Computed values

According to PBE0-D3(BJ)//ωB97X-D3(BJ), the gas-phase reaction SiCl3(CH2CH2CH3) + Si(CH3)(OSiH3)3 → SiCl2(CH3)(CH2CH2CH3) + SiCl(OSiH3)3 (second reactant: a molecular model of a methyl; surface modeled: a low-k organosilicate) (remark: not checked against measurements) has a H(TS) − H(separated reactants) at 298 K on the singlet (S = 0) surface of 256.4 kJ mol⁻¹.
At the r2SCAN-D4//ωB97X-D3(BJ) level, Ga(CH₃)₃ + H₂O₂ → Ga(CH₃)₂(OOH) + CH₄ (gas-phase protonolysis) (remark: the same calculation in ωB97M-V missed its lab check on activation energies) shows a H(TS) − H(separated reactants) at 298 K on the singlet (S = 0) surface of 10.2 kJ mol⁻¹.
At the PBE0-D3(BJ)//ωB97X-D3(BJ) level, the gas-phase reaction Al(CH3CH(CH3)O)(CH3)2 + HOSiH2OSiH2OH → Al(OSiH2OSiH2OH)(CH3)2 + CH3CH(CH3)OH (path: proton relay through the neighboring OH; second reactant: a molecular model of a pair of neighbouring silanols; surface modeled: silica) (remark: not checked against measurements; the saddle lies below the separated products; the direct proton transfer may be lower) shows a H(TS) − H(separated reactants) at 298 K on the singlet (S = 0) surface of -117.3 kJ mol⁻¹.
According to PBE0-D3(BJ)//ωB97X-D3(BJ), the gas-phase abstraction Ti(N(CH3)2)3Cp + H → Ti(CH3NCH2)(N(CH3)2)2Cp + H2 (remark: the same calculation in ωB97M-V missed its lab check on activation energies) has a H(TS) − H(separated reactants) at 298 K on the doublet (S = 1/2) surface of -8.1 kJ mol⁻¹.
At the PBE0-D3(BJ) level, the gas-phase reaction Nb(OMe)5 + H2O → Nb(OH)(OMe)4 + MeOH (remark: not checked against measurements; the saddle lies below the separated products; the reactants first form a complex; the barrier from the reactants' complex may be much higher) shows an apparent enthalpy barrier of the single step at 298 K, relative to infinitely separated reactants of -19.8 kJ mol⁻¹ and an activation entropy ΔS‡ at 298 K and 1 bar, elementary step, referenced to the isolated reactants of -167 J/(mol K).
According to ωB97M(2)//PBE0-D3(BJ), the gas-phase reaction B(nPr)Cl2 → BHCl2 + propene (remark: the same calculation in ωB97M-V missed its lab check) has a ΔH‡ (298 K), one step of 160.8 kJ mol⁻¹.
At the ωB97M-V//PBE0-D3(BJ) level, the gas-phase reaction BMe2(NiPr2) → BMe2(NHiPr) + propene (remark: not checked against measurements) shows a ΔH‡ (298 K), one step of 336.9 kJ mol⁻¹, a Gibbs activation energy of the one-step reaction at 298 K and 1 bar of 332 kJ mol⁻¹, a Gibbs activation energy of the one-step reaction at 500 K and 1 bar of 328 kJ mol⁻¹ and a Gibbs activation energy of the one-step reaction at 700 K and 1 bar of 325 kJ mol⁻¹.
According to PW6B95-D3(BJ)//ωB97X-D3(BJ), SiF₄ + SiH₃N(CH₃)₂ → SiF₃N(CH₃)₂ + SiH₃F (gas-phase ligand exchange) (remark: not checked against measurements) has a H(TS) − H(separated reactants) at 298 K on the singlet (S = 0) surface of 33.4 kJ mol⁻¹.